Simulation summary

We ran r2SCAN on Ta3V8Al in P3m1 and found that its imaginary part of the interband dielectric function at 0.5 eV is 112, its imaginary part of the interband dielectric function at 0.75 eV is 69, its imaginary part of the interband dielectric function at 1 eV is 52, its imaginary part of the interband dielectric function at 1.25 eV is 41, its imaginary part of the interband dielectric function at 1.5 eV is 35 and its imaginary part of the interband dielectric function at 2 eV is 30. When Y3Mg3ZnAl2 in P-62m is calculated with r2SCAN, the imaginary part of the interband dielectric function at 3 eV is 8.3 and the imaginary part of the interband dielectric function at 5 eV is 6.1. When Li2CdSn in Fm-3m is calculated with r2SCAN, the imaginary part of the interband dielectric function at 3 eV is 7.7 and the imaginary part of the interband dielectric function at 5 eV is 3.0. We ran r2SCAN on V5W2Al in I4/mmm and found that its imaginary part of the interband dielectric function at 3 eV is 23 and its imaginary part of the interband dielectric function at 5 eV is 9.9. When Y2ScRhGa3Ge2 in Amm2 is calculated with r2SCAN, the imaginary part of the interband dielectric function at 3 eV is 18 and the imaginary part of the interband dielectric function at 5 eV is 8.9. We ran r2SCAN+rVV10 on La6Si2Te3S in C2/m and found that its imaginary part of the interband dielectric function at 3 eV is 7.8 and its imaginary part of the interband dielectric function at 5 eV is 8.5. When YPd2In3 in Immm is calculated with r2SCAN, the imaginary part of the interband dielectric function at 3 eV is 12 and the imaginary part of the interband dielectric function at 5 eV is 5.9. When CaAg in Cmcm is calculated with r2SCAN, the imaginary part of the interband dielectric function at 3 eV is 2.8 and the imaginary part of the interband dielectric function at 5 eV is 2.6. We ran r2SCAN on Sc3Ru2Cd in P4/mmm and found that its imaginary part of the interband dielectric function at 0.5 eV is 69, its imaginary part of the interband dielectric function at 0.75 eV is 25, its imaginary part of the interband dielectric function at 1 eV is 12, its imaginary part of the interband dielectric function at 1.25 eV is 13, its imaginary part of the interband dielectric function at 1.5 eV is 13 and its imaginary part of the interband dielectric function at 2 eV is 12. We ran r2SCAN on ScTiAl2 in P4/mmm and found that its imaginary part of the interband dielectric function at 0.5 eV is 26, its imaginary part of the interband dielectric function at 0.75 eV is 28, its imaginary part of the interband dielectric function at 1 eV is 27, its imaginary part of the interband dielectric function at 1.25 eV is 25, its imaginary part of the interband dielectric function at 1.5 eV is 20 and its imaginary part of the interband dielectric function at 2 eV is 19. We ran r2SCAN on LaPt5 in P6/mmm and found that its imaginary part of the interband dielectric function at 3 eV is 15 and its imaginary part of the interband dielectric function at 5 eV is 7.4. When Pt2TaGa in P63/mmc is calculated with r2SCAN, the imaginary part of the interband dielectric function at 3 eV is 20 and the imaginary part of the interband dielectric function at 5 eV is 12. When WNiPt in Imm2 is calculated with r2SCAN, the imaginary part of the interband dielectric function at 0.5 eV is 40, the imaginary part of the interband dielectric function at 0.75 eV is 36, the imaginary part of the interband dielectric function at 1 eV is 33, the imaginary part of the interband dielectric function at 1.25 eV is 34, the imaginary part of the interband dielectric function at 1.5 eV is 30 and the imaginary part of the interband dielectric function at 2 eV is 32. When La6Mg23Ge in Fm-3m is calculated with r2SCAN, the imaginary part of the interband dielectric function at 3 eV is 9.3 and the imaginary part of the interband dielectric function at 5 eV is 2.8. We ran r2SCAN on Sr6PdPt in R-3 and found that its imaginary part of the interband dielectric function at 3 eV is 3.1 and its imaginary part of the interband dielectric function at 5 eV is 2.0. When HfTi8 in I4/mmm is calculated with r2SCAN, the imaginary part of the interband dielectric function at 0.5 eV is 26, the imaginary part of the interband dielectric function at 0.75 eV is 30, the imaginary part of the interband dielectric function at 1 eV is 37, the imaginary part of the interband dielectric function at 1.25 eV is 33, the imaginary part of the interband dielectric function at 1.5 eV is 24 and the imaginary part of the interband dielectric function at 2 eV is 16.